Computed values

Mo (110), bare, reaction HCOOH → CHO2* + H* (by C-H scission), simulation cell cross-section 1.12 nm² | rev-vdW-DF2//r2SCAN+rVV10 (remark: not checked against measurements) | reaction energy (from the separated reactants to the adsorbed products) -2.09 eV
amorphous HfO₂ surface bearing 6.7 OH groups per nm², reaction [C2H5O]* + HfCl4 → Cl* + [C2H5O]HfCl3 at a full inhibitor layer of ethanol (bound by EtOH + OH* → C2H5O* + H2O; 5.9 per nm²), less one molecule per cell,, simulation cell cross-section 1.19 nm² | ωB97M-V//r2SCAN+rVV10 (remark: not checked against measurements; one patch of a glass that a learned potential made; the separated products may be too high) | reaction energy (from the separated reactants to the separated products) -0.47 eV
the reaction Mo(CO)3* → Mo(CO)2* + CO* on Mo/N-terminated β-Mo2N(001) | rev-vdW-DF2 (remark: this method puts whole depositions too far uphill; the surface itself rearranges) | reaction energy (each species adsorbed separately) -0.69 eV
dissociation of adsorbed AlBrCl₂ into adsorbed AlBrCl and an adsorbed Cl atom on Al-terminated γ-TiAl(110) | optB88-vdW//rev-vdW-DF2 (remark: this method puts whole depositions too far uphill) | reaction energy (each species adsorbed separately) 0.15 eV
organosilicate glass (SiCOH) with CH2 as a quarter of its bridges (modelled as Si32C16O48H32), reaction Si-C + H2 → Si-H + H-C of one molecule with one Si-C bond, at one 1.87 Å bond picked for a low product, with the attacked Si bonded to 2 O and 2 C, and the leaving C to 2 H and 2 Si at angles of 107°, 111° and 116° to the bond | PBE0-D3(BJ) on r2SCAN+rVV10 geometries (remark: the same calculation in r2SCAN+rVV10 missed its lab check on reaction energies; the glass is a bond-switching model) | reaction energy (from the free gas and the empty glass, negative if favourable) -0.25 eV
TiSi(210) surface step from Si₂H₆* + Cl* to SiH₃SiH₂* + HCl* (reaction on the Si-terminated slab, bulk cell b < c < a) | r2SCAN+rVV10//rev-vdW-DF2 (remark: not checked against measurements; an adsorbate has partly split) | reaction energy (each species adsorbed separately) 0.90 eV
otherwise clean Si(001)-2×1 under −1.5% in-plane strain, reaction SiH2* → SiH* + H* (decomposition of an adsorbed fragment; the group's H moves to a surface Si atom that is two bonds from its site) bridging the two atoms of one dimer (Si and Si), periodic surface cell, 2.29 nm² | HSE06-D3(BJ)//r2SCAN+rVV10 (remark: not checked against measurements; the path was followed in a higher electronic state) | reaction energy 0.16 eV
the reaction SiH2OCH(CH3)2* → SiHOCH(CH3)2* + H* on Si-terminated C49-TiSi2(021) (axes a < c < b) | r2SCAN+rVV10//rev-vdW-DF2 (remark: not checked against measurements; the surface itself rearranges) | reaction energy (each species adsorbed separately) -0.09 eV
organosilicate glass (SiCOH) with two methyl groups to three Si (modelled as Si27C18O45H54), reaction Si-O + H2O → Si-OH + H-O of one molecule with one Si-O bond, at one 1.63 Å bond picked as typical, with the attacked Si bonded to 3 O and 1 C, and the leaving O to 2 Si at an angle of 145° to the bond | rev-vdW-DF2 on r2SCAN+rVV10 geometries (remark: the same calculation in r2SCAN+rVV10 missed its lab check on reaction energies; the glass is a bond-switching model) | reaction energy (from the free gas and the empty glass, negative if favourable) -0.05 eV
RuH(PF₂)₂(PF₃)₂(ads) → RuH(PF₂)₂(PF₃)(ads) + PF₃(ads) on Ru(0001) | RPBE//rev-vdW-DF2 (remark: this method puts whole depositions too far uphill; a bond is so stretched that an adsorbate may be little more than its pieces) | reaction energy (each species adsorbed separately) -0.57 eV
otherwise clean silicon (001) surface with 2×1 periodicity and a single germanium atom immediately below the reaction site, reaction SiH2* → SiH* + H* (decomposition of an adsorbed fragment; the group's H moves to a surface Si atom that is bonded to its site) bridging neighbouring atoms of two dimers in one row (Si and Si), periodic surface cell, 2.36 nm² | HSE06-D3(BJ)//r2SCAN+rVV10 (remark: not checked against measurements; a state with two lone dangling bonds may have a lower, spin-polarized form) | reaction energy 0.30 eV
non-crystalline SiO₂ with 1 mol of OH per 6 mol of Si (simulation cell Si₃₆O₇₅H₆), reaction Si-O + HF → Si-F + H-O of one molecule with one Si-O bond, one site picked for a low-lying product, d(Si–O) = 1.62 Å, ∠Si–O–Si = 138°, attacked Si bound to 4 O, leaving O to 2 Si | r2SCAN+rVV10 (remark: this method missed its lab check on reaction energies; the glass is a bond-switching model) | reaction energy (from the free gas and the empty glass, negative if favourable) -0.83 eV
Cu (111), bare, reaction AlMe2(OiPr) → AlMe(OiPr)* + Me* (AlMe2(OiPr) = isopropoxodimethylaluminium), simulation cell cross-section 0.88 nm² | optB88-vdW//r2SCAN+rVV10 (remark: not checked against measurements) | reaction energy (from the separated reactants to the adsorbed products) -0.99 eV
decomposition of surface-bound CH₃C(CH₂)CH₃ to surface-bound CH₃C(CH)CH₃ and hydrogen adatom on W(110) | RPBE//rev-vdW-DF2 (remark: not checked against measurements) | reaction energy (each species adsorbed separately) -0.48 eV
a-WO₃ surface (4.1 OH nm⁻²) representing the native oxide of tungsten, reaction O-H* + HfCp(NMe2)3 → O-Hf(C5H5)(NMe2)2* + HNMe2 (HfCp(NMe2)3 = (cyclopentadienyl)tris(dimethylamido)hafnium), simulation cell cross-section 1.46 nm² | HSE06-D3(BJ)//r2SCAN+rVV10 (remark: not checked against measurements; one patch of a glass that a learned potential made) | reaction energy (from the separated reactants to the adsorbed products) -2.51 eV | reaction energy (from the separated reactants to the separated products) -1.72 eV | desorption energy of the gaseous product 0.79 eV
amorphous Si₃N₄, surface groups: 4.3 NH₂/nm² + 4.3 NH/nm², reaction N-H* + Ru(chd)(CO)3 → N-Ru(CO)3(chd·H)* (Ru(chd)(CO)3 = tricarbonyl(1,3-cyclohexadiene)ruthenium), simulation cell cross-section 1.16 nm² | rev-vdW-DF2//r2SCAN+rVV10 (remark: not checked against measurements; its edge-sharing tetrahedra may be unusually reactive; one patch of a glass that a learned potential made; the slab has a lower form) | reaction energy (from the separated reactants to the adsorbed products) 0.63 eV
the reaction CH3CH2CH2* → CH3CH2CH* + H* on N-terminated ε-TaN(10-11) | r2SCAN+rVV10//rev-vdW-DF2 (remark: not checked against measurements) | reaction energy (each species adsorbed separately) -0.54 eV
NH₃* + O* → NH₂* + OH* on the Si-terminated PtSi(011) surface (b < a < c) | RPBE//rev-vdW-DF2 (remark: not checked against measurements; the surface itself rearranges) | reaction energy (each species adsorbed separately) -1.12 eV
decomposition of surface-bound CH₃C(CH)OH to surface-bound CH₃C(CH)O and hydrogen adatom on Ir(111) | r2SCAN+rVV10//rev-vdW-DF2 (remark: not checked against measurements) | reaction energy (each species adsorbed separately) -0.52 eV
Al(CH₃CH(CH₂)CH₃)I* → Al(CH₃CH(CH₂)CH₃)* + I* on the Al/Sc-terminated Al₃Sc(111) surface | RPBE//rev-vdW-DF2 (remark: this method puts whole depositions too far uphill) | reaction energy (each species adsorbed separately) -0.10 eV
the reaction NiI* → Ni* + I* on Al/Ni-terminated NiAl(110) | RPBE//rev-vdW-DF2 (remark: this method puts whole depositions too far uphill) | reaction energy (each species adsorbed separately) 0.25 eV
reaction Cu(CH3N(CH3)CH2C(CH3)O)(dmap)* → Cu(dmap)* + CH3N(CH3)CH2C(CH3)O* on Al-terminated θ-CuAl2(001), dmap: 1-dimethylamino-2-propoxide | r2SCAN+rVV10//rev-vdW-DF2 (remark: this method puts whole depositions too far uphill; a bond is so stretched that an adsorbate may be little more than its pieces) | reaction energy (each species adsorbed separately) -1.16 eV
surface reaction Si₂H₆* + Cl* → SiH₃SiH₂* + HCl* on the Si-terminated CoSi₂(111) surface | RPBE//rev-vdW-DF2 (remark: not checked against measurements; an adsorbed state has a lower form, perhaps behind a barrier; a bond is so stretched that an adsorbate may be little more than its pieces) | reaction energy (each species adsorbed separately) -0.30 eV
Ni(CH₂CHCH₂)(a) → Ni(CH₂CCH₂)(a) + H(a) on the Si-terminated (111) face of NiSi₂ | r2SCAN+rVV10//rev-vdW-DF2 (remark: this method puts whole depositions too far uphill) | reaction energy (each species adsorbed separately) 0.78 eV